DFT results

| Crystal | Symmetry | Method | Remark | Excess enthalpy over a mechanical mixture of C2/m Au3In2Sb2 and C2/m Ag3In2Sb2 [meV/atom] |
|---|---|---|---|---|
| Ag2AuIn2Sb2 | P-1 | SevenNet-l3i5 (machine-learned potential) | doubtful: a label or description may not fit the structure that was computed | -5.872 |